Calculated properties

gaseous WFCl3⁻, quartet, anion of: trichlorofluorotungsten by ωB97M-V//ωB97X-D3(BJ) (remark: the doublet is spin-contaminated, so the true gap may differ much) -> E_el(doublet) − E_el(quartet) 0.26 eV
CH3CHCH2 adsorbed on Ru(10-11) by detailed balance with unit sticking on r2SCAN+rVV10//rev-vdW-DF2 (remark: the same calculation in rev-vdW-DF2 missed its lab check on binding energies) -> desorption rate constant at 200 °C, log10(k/s⁻¹) -2.9, desorption rate constant at 300 °C, log10(k/s⁻¹) 0.7, desorption rate constant at 400 °C, log10(k/s⁻¹) 3.1
low-density amorphous InGaZnO₄ (4.75 g/cm³), In atom (neighbours O at 2.08, 2.08, 2.12, 2.24, 2.28 and 2.39 Å; nearest metal Ga at 3.01 Å), no defects, quench #2 by HSE06 ΔSCF on r2SCAN geometries (remark: not checked against measurements; a learned potential made the glass) -> In 3d chemical shift in binding energy, referenced to the average of all In sites in the defect-free film -0.54 eV
low-density a-SiO₂, one N2 molecule, one amorphous cell, at its Si8O8 ring bottleneck, nearest atom 2.76 Å from the center in the gas-free matrix, minimum penetrant–matrix distance N–O 2.84 Å by r2SCAN+rVV10 (remark: not checked against measurements; the glass is a bond-switching model; one of the path's saddles is unconfirmed, so the barrier may be too low; the top is approximate, as no saddle converged) -> percolation barrier for permeation through the glass, measured from the free gas -0.10 eV, activation energy for diffusion, from the most stable site to the top of the easiest path through the glass 0.19 eV, zero-point energy correction to the permeation barrier 0.03 eV
first intermediate in the aqueous cleavage of the Y-O bond of Y(OH)2(H2O)-OSi(OH)3 (a cluster model of a silicate of Y) by F⁻, 3 further explicit waters, etchant at 1 mol/L, a path on which the metal first binds the new group; at this point: with the bond whole and a new group other than water on the metal by B3LYP-D4/C-PCM -> length of the Y–O bond to the leaving group 2.298 Å, yttrium–fluorine distance in the new bond 2.140 Å, ∠(new bond, bond to LG) 177 degrees
C₉₆H₅₄ model of a-C:H at 36 at% H, one NH3 molecule, most stable site in a single supercell, center 2.67 Å from the nearest unperturbed host atom, shortest guest–host distance d(H–H) = 2.36 Å by rev-vdW-DF2 on r2SCAN+rVV10 geometries (remark: not checked against measurements; the glass is a bond-switching model; for the intact gas, which may also react with the glass) -> E_sol (vs. free gas, < 0 if bound) -0.44 eV
FeOCl + Cl⁺ + 2e⁻ channel in the electron ionization of gas-phase FeOCl₂ by ωB97M-V//ωB97X-D3(BJ) (remark: not checked against measurements; the double hybrid and the other functionals disagree; a ground state's spin is unsure) -> thermodynamic threshold (T = 0 K) 15.18 eV
an isolated pair of neutral Ir atoms, lowest electronic state found, classical scattering by the repulsive part of the potential, by centre-of-mass energy by scalar-relativistic PBE0 (remark: not checked against measurements) -> transport cross-section σ_tr at E = 100 eV 5.24 Å², transport cross-section σ_tr at E = 300 eV 3.64 Å², transport cross-section σ_tr at E = 1000 eV 2.23 Å², transport cross-section σ_tr at E = 3000 eV 1.32 Å²
contact between two (111) faces of Al₃Sc in the L12 structure with 11.5 carbon atoms per square nanometer in between, bottom layer named first, in-plane close-packed rows parallel, upper lead aligned with lower lead by PBEsol + Landauer transport (remark: the same calculation in r2SCAN missed its lab check on sharp joins of pure metals; an idealized interface) -> Sharvin-corrected specific resistance 2.84 fΩ m², mean electron reflection probability 60.6 %, Landauer conductance per unit cross-sectional area 0.2132 ×10¹⁵ S/m²
Si, interstitial Be atom (Beᵢ), lowest formation energy configuration for each q by DD-r2SCAN -> relaxation volume in charge state +2 with the Fermi level at the valence band maximum 3.9 Å3, defect relaxation volume in charge state +2 at E_F = E_CBM -1.6 Å3, linear strain dependence of the formation energy under in-plane biaxial tension on (001), defect charge +2, Fermi level pinned at the valence band edge -30 meV/%, ∂E_form/∂ε for [110] uniaxial loading with free lateral relaxation, tensile strain positive, charge +2, Fermi energy at the VBM -14 meV/%
substitutional Zn on an Al site near the amorphous Al₂O₃/amorphous InGaZn₄O₇ interface, a-Al₂O₃ side, 5.2 Å from interface 1, site with 4 O nearest neighbors by hybrid DFT (HSE06) (remark: one site in one model; the glass itself may hold the carrier; this method missed its lab check; includes rebonding) -> ΔQ (+1/-1) 9.0 amu^½ Å
H-phase Ti₂AlN by PBEsol + Boltzmann transport (remark: the same calculation in r2SCAN missed its lab check) -> electron-phonon resistivity at 373 K along [100] 22.0 micro-ohm cm, phonon-limited electrical resistivity along c at 373 K 29.7 micro-ohm cm, phonon-limited electrical resistivity at 373 K, averaged over directions 24.1 micro-ohm cm
reaction Ti(CH3)Cl3(g) + 4 SiH2I2(g) → TiSi2(s) + 3/2 SiCl2(g) + 1/2 SiI2(g) + CH4(g) + 7 HI(g) by RPBE//rev-vdW-DF2 (remark: this method missed its lab check, putting depositions too far uphill) -> electronic energy change of the reaction, ΔE 6.02 eV, reaction Gibbs energy at 200 °C with all gaseous species at partial pressures of 1 bar 2.82 eV, reaction Gibbs energy at 300 °C with all gaseous species at partial pressures of 1 bar 2.22 eV, reaction Gibbs energy at 400 °C with all gaseous species at partial pressures of 1 bar 1.62 eV
baddeleyite-type HfO₂, Sn on the Hf site (Sn_Hf), q = 0 by DFT (r2SCAN) -> mean Bader charge per atom for 2 O atoms lying 2.0 Å from the defect center -1.29 e, mean Bader charge per atom for 3 O atoms lying 2.1 Å from the defect center -1.32 e, q_Bader(O) for one atom 2.2 Å from the defect center -1.34 e, q_Bader(O) for one atom 2.4 Å from the defect center -1.34 e, q_Bader(Hf) for one atom 3.3 Å from the defect center 2.65 e, mean Bader charge per atom for 3 Hf atoms lying 3.4 Å from the defect center 2.65 e
AsH3 adsorbed on hydroxylated wurtzite ZnO(10-10), with 3.0 terminal OH, 3.0 bridging OH and 3.0 H2O per nm², coverage 0.75 per nm², intact by HSE06-D3//r2SCAN+rVV10 (remark: not checked against measurements) -> electronic adsorption energy ΔE_ads, exothermic negative -0.39 eV
4H-SiC (space group P63mc), C on Si's site next to N on C's site, 4H polytype, charge +1, on the Si site with 4 C at 1.88 to 1.89 Å and the C site with 4 Si at 1.88 to 1.90 Å by DFT (r2SCAN) (remark: such values missed their lab check) -> C 1s initial-state CLS (binding-energy scale, perfect-crystal reference) of one atom at a distance of 1.3 Å from the defect centre 4.41 eV, initial-state C 1s BE shift vs. pristine bulk (one atom at 2.1 Å from the defect center, lower-valued of 2 distinct environments there) 1.56 eV, average initial-state C 1s core-level shift (CLS, binding-energy scale) from pristine bulk for 2 atoms in the shell 2.1 Å from the defect center, higher in value of the shell's 2 environments 1.63 eV, initial-state C 1s core-level binding-energy shift relative to the perfect crystal, averaged over 2 atoms 3.8 Å from the defect center 0.23 eV, initial-state C 1s core-level binding-energy shift relative to the perfect crystal, averaged over 2 atoms 4.0 Å from the defect center 0.16 eV
adsorbate-free Mo (110) facet, surface Mo atom (bonded to 10 Mo, and to 5 C of the adsorbate; 0.3 Å above the adsorbate-free surface's top heavy atom) beside the adsorbed product of the step C5H5* → C5H4* + H* (earlier: Cp is adsorbed alone), θ = 0.89 nm⁻² by RPBE ΔSCF on r2SCAN+rVV10 geometries (remark: its lab check passed, but had no case like this; the product may have lower forms) -> molybdenum 3d5/2 electron binding energy below the Fermi level after calibration against a single experimental peak 228.09 eV, Mo 3d5/2 CLS relative to the substrate component 0.20 eV
GaN(10-10) (clean surface), surface Ga atom (bonded to 3 N, and to Br of the adsorbate; 0.1 Å above the adsorbate-free surface's top heavy atom) beside reacted HBr (split into Br (on Ga) and H (on N)), θ = 1.01 nm⁻² by r2SCAN ΔSCF on r2SCAN+rVV10 geometries (remark: its lab check passed, but had no case like this; other products may be lower) -> Ga 2p3/2 CLS relative to the substrate component 0.59 eV, Ga 2p3/2 core-level shift excluding final-state screening, relative to the same line of the substrate 0.38 eV, Ga 2p3/2 XPS shift due to final-state effects, measured from the substrate's own peak 0.21 eV
gas-phase dissociative ionization e⁻ + In(tBu)2 → In(tBu)⁺ + tBu + 2 e⁻ by PBE0-D3(BJ)//ωB97X-D3(BJ) (remark: not checked against measurements) -> thermodynamic threshold (T = 0 K) 6.92 eV
ionization equilibrium VOF₂(OH)(H₂O)₂ ⇄ H⁺ + VO₂F₂⁻ + 2 H₂O in aqueous medium by r2SCAN-D4/SMD//B3LYP-D4 with no outer waters and a literature proton hydration energy (remark: the same calculation in ωB97M-V/SMD missed its lab check; the method's mean absolute error on like measurements is 4.0 log units) -> −log₁₀ K_a (T = 25 °C) -3.2
a-Si₃N₄ with an areal density of 4.3 per nm² for NH₂ and 4.3 per nm² for NH, HfCl4 adsorbed on a full inhibitor layer of pivalic acid (bound by tBuCOOH + NH2* → C5H9O2* + NH3; 3.4 per nm²), cell footprint 1.16 nm², gas pressure set to 10 Pa by transition-state theory on optB88-vdW//r2SCAN+rVV10 (remark: not checked against measurements; one patch of a glass that a learned potential made; the slab has a lower form; with estimated vibrations) -> base-10 logarithm of the equilibrium fractional coverage of the intact adsorbate at 250 °C, without reactions -8.6
CuI(110) slab, vacancy left by removing a top Cu atom (originally bonded to 3 I) and 1 I, 1.52 nm² supercell by RPBE//r2SCAN+rVV10 (remark: not checked against measurements; includes a rearrangement of the surface; the vacancy's form may be peculiar to r2SCAN+rVV10) -> change in energy once the other metal atoms can change sites -0.42 eV
shorted metal-ferroelectric-metal structure of Pca2_1 Hf₀.₅Zr₀.₅O₂(001) with Zr-terminated ZrB₂(0001) as top and bottom electrodes, 8 cation planes thick, ordered alloy, AlB2-type ZrB2 strained to fit the film, abrupt single-domain model, polarization counted from cubic fluorite, at the interface that the polarization points away from by r2SCAN+rVV10 (remark: not checked against measurements; the film became distorted at an interface) -> areal density of contacts between oxygen in the film and zirconium in the electrode 22.7 per nm², shortest O(film)–Zr(electrode) distance 2.21 Å, average O(film)–Zr(electrode) contact distance 2.30 Å, areal density of contacts between hafnium in the film and zirconium in the electrode 12.6 per nm², shortest Hf(film)–Zr(electrode) distance 3.09 Å, average Hf(film)–Zr(electrode) contact distance 3.56 Å
the gas-phase dissociation WS3⁺ → WS2⁺ + S by ωB97M-V//ωB97X-D3(BJ) (remark: not checked against measurements) -> 0 K dissociation energy 3.92 eV
(10-14)[1-210] STGB in hcp Hf by DFT (PBEsol) (remark: the same calculation in r2SCAN missed its lab check; may depend on the cell's size) -> GB energy 0.808 J m-2
gas-phase reaction MoMe6 + NH3 → MoMe5(NH2) + CH4 by transition-state theory on PBE0-D3(BJ) (remark: not checked against measurements; the barrier from the reactants' complex may be much higher) -> log10 of the rate per molecule in s⁻¹ at a co-reactant partial pressure of 100 Pa and 200 °C -6.9, log10 of the rate per molecule in s⁻¹ at a co-reactant partial pressure of 100 Pa and 300 °C -5.3, log10 of the rate per molecule in s⁻¹ at a co-reactant partial pressure of 100 Pa and 400 °C -4.2
gas-phase reaction Al(Me-amd)Cl2 → Al(Me-amd)Cl + Cl, Me-amd: N,N'-dimethylacetamidinate by r2SCAN-D4//PBE0-D3(BJ) (remark: not checked against measurements) -> molar reaction enthalpy at 298 K 509.7 kJ mol⁻¹
zinc-blende Si₀.₅Ge₀.₅, interstitial H atom (Hᵢ), an ordered alloy, charge -1, C3v symmetry, local vibrational mode: the highest of 3, mainly a stretch of Si-H by DFT (r2SCAN) (remark: rough, as the stretch pulls hard on its neighbours) -> harmonic wavenumber ν̃ 1434 cm^-1, vibrational wavenumber in the harmonic approximation using a cell with 64 sites and a single k point 1511 cm^-1, harmonic frequency with the defect's H replaced by D 1025 cm^-1
gas-phase reaction Si(nPr)Cl3 + H2O → SiCl3(OH) + C3H8 by r2SCAN-D4//PBE0-D3(BJ) (remark: not checked against measurements; the barrier from the reactants' complex may be much higher) -> one-step activation enthalpy at 298 K relative to the separated reactants 172.6 kJ mol⁻¹
W (space group Im-3m), P on W's site by DFT (r2SCAN) (remark: the same calculation in PBEsol missed its lab check) -> V_rel -3.8 Å3, dE_f/dε for biaxial strain in the (110) plane, tension positive 91 meV/%, strain coefficient of the formation energy for uniaxial stress along [100], tension positive 36 meV/%
the gas-phase dissociative electron attachment e⁻ + SnH3(tBu) → SnH2(tBu) + H⁻ by B2GP-PLYP-D3(BJ)//ωB97X-D3(BJ) (remark: not checked against measurements) -> thermodynamic threshold (T = 0 K) 2.61 eV
indium phosphide (InP), C on the In site (C_In) by r2SCAN+rVV10 -> Bader charge of the C atom in charge state +1 -0.94 e, Bader charge of the C atom in charge state 0 -1.51 e, Bader charge of the C atom in charge state -1 -1.72 e